Computed values

Formula	Space group	Case	Method	Remark	Result
MnPd₅Ni₆	No. 25	-	BLYP	-	computed E_gap 0.00 eV
Mn₂FeAl₃	No. 123	-	DFT (r2SCAN)	-	net magnetization 0.77 μ_B/atom
W2Se3Te	-	sheet	DFT-LDA	-	computed electronic gap between occupied and empty levels 0.041 eV
VCo₂NiSi₅	No. 156	substitutional indium on the silicon site (site 1 of 5), 1/20 substitution	DFT (r2SCAN)	-	unit cell dimension a 3.790 angstrom; unit-cell edge length c 9.490 angstrom; average distance from the dopant site to its 10 nearest neighbors 2.647 angstrom; ΔV_atom/V_atom 2.232 %
Ba₂SrCa	No. 216	-	DFT (r2SCAN)	-	unit cell dimension a 9.644 angstrom
Ti2Ir3Sn2	R3m	-	PET-OMat-S (machine-learned potential)	doubtful: the cell is unstable against strain in DFT	elastic stiffness coefficient c44 54.72 GPa; ν_VRH 0.348; polycrystalline longitudinal elastic wave velocity vl 4.519 km/s; vt (polycrystal) 2.183 km/s; Debye temperature from elastic wave velocities 280.6 K
Hf₂IrPd	-	(001) thin film, thickness t ≈ 9 Å (ordered-cell indices), Rh substitution at the outermost Ir sites	HISS	-	computed E_gap 0.00 eV
Ca2ZrO4	Pbam	P substituting for O (5-fold site), 1 in 16	DD-PBE0	doubtful	computed max. energy gap near EF 2.321 eV
kesterite Cu₂ZnGeTe₄	-	substitutional nickel on the zinc site, 1/4 substitution	MS-PBEl	doubtful: it includes the strain energy of another functional's geometry	ΔE_sub 0.74 eV
PtAu₂	No. 139	-	hybrid DFT (HSE06)	-	D(E) averaged from about 0.4 eV below to about 0.4 eV above EF 0.321 states/eV per atom
SrY2S3	P-3m1	-	SevenNet-l3i5 (machine-learned potential)	-	volume per atom 23.1 Å³/atom
Cu₆TaVTe₈	No. 115	-	M08-SO	-	computed max. energy gap near EF 3.199 eV; computed electronic gap between occupied and empty levels 3.199 eV
Pb₅STe₄	No. 12	(010) face, t_film = 9.0 Å	r2SCAN+rVV10	-	E_surf 0.41 J/m^2
Pb₂CdSn₃S₆	No. 2	substitutional zinc on the cadmium site, 1/4 substitution	hybrid DFT (HSE06)	doubtful	computed max. energy gap near EF 0.903 eV; computed electronic gap between occupied and empty levels 0.903 eV
HfZrMo₄O₁₆	No. 5	-	HSE03	doubtful: it includes the strain energy of another functional's geometry	excess enthalpy over a mechanical mixture of C2/c HfMo₂O₈ and C2/c ZrMo₂O₈ 0.177 meV/atom
Cd8Se5Te3	Pm	Cl substituting for Se (site 1 of 5), 1 in 10	N12	doubtful: it includes the strain energy of another functional's geometry	ΔE_sub 0.47 eV
Ti₅In₂As	No. 69	-	DFT (r2SCAN)	-	computed E_gap 0.00 eV
Pb₃Cd₃S₅Se	No. 1	neutral antisite sulfur on the lead sublattice (site 1 of 3), 24-atom supercell, referenced to the pure elements	rev-vdW-DF2	doubtful: it includes the strain energy of another functional's geometry	formation energy 2.05 eV
Y2CoIr2Rh	C2/m	-	hybrid DFT (HSE06)	-	computed E_gap 0.00 eV
Y₂RhSi₂	No. 12	(010) face, t_film = 4.2 Å	DFT (r2SCAN)	-	E_vac − EF 3.37 eV
Ti₅Co₃	No. 123	substitutional palladium on the cobalt site (13-fold site), 1/12 substitution	MACE-MPA-0 (machine-learned potential)	-	ΔE_sub 0.05 eV
InAlTe₃	No. 160	substitutional germanium on the aluminum site, 1/7 substitution	HSEsol	-	D(E) averaged from about 0.4 eV below to about 0.4 eV above EF 0.242 states/eV per atom
Fe₃Al₄	No. 139	substitutional chromium on the iron site (9-fold site), 1/15 substitution	DFT (PBEsol)	doubtful	unit cell dimension a 2.964 angstrom; unit-cell edge length c 19.78 angstrom; average distance from the dopant site to its 9 nearest neighbors 2.491 angstrom; ΔV_atom/V_atom 0.149 %
RbSbS₂	No. 2	substitutional selenium on the sulfur site (site 3 of 4), 1/16 substitution	DFT-LDA	-	computed max. energy gap near EF 1.795 eV; computed electronic gap between occupied and empty levels 1.795 eV
YbGa₂Al₂	No. 139	-	DFT (r2SCAN)	-	unit cell dimension a 4.165 angstrom; unit-cell edge length c 10.96 angstrom
Cs₂PdHgBr₆	No. 139	substitutional sulfur on the bromine site (next to 1 Pd), 1/24 substitution	WC	doubtful: it includes the strain energy of another functional's geometry	ΔE_sub 2.07 eV
MgLaCoAl2	P4/mmm	Pt substituting for Co, 1 in 8	hybrid DFT (HSE06)	-	D(E) averaged from about 0.4 eV below to about 0.4 eV above EF 0.301 states/eV per atom
BaY3Ru	P63/mmc	-	DFT (r2SCAN)	-	unit cell dimension a 7.907 angstrom; unit-cell edge length c 6.255 angstrom; theoretical density 4.953 g/cm3; ⟨dNN⟩ 2.963 angstrom; shortest nearest-neighbor distance 2.729 angstrom
SrCa₂LaNi	No. 123	neutral calcium monovacancy, 30-atom supercell, referenced to the pure elements	hybrid DFT (HSE06)	doubtful: it includes the strain energy of another functional's geometry	formation energy 1.16 eV
Ba2Rh5Ge4	Fmmm	neutral N interstitial, 33-atom cell, from the pure elements	PET-OMat-S (machine-learned potential)	-	formation energy 0.33 eV
In₂SeS	-	2D slab	DFT-LDA	-	computed E_gap 1.46 eV
In₂PAs	No. 8	substitutional silicon on the indium site (site 1 of 8), 1/16 substitution	SevenNet-l3i5 (machine-learned potential)	-	ΔE_sub 0.47 eV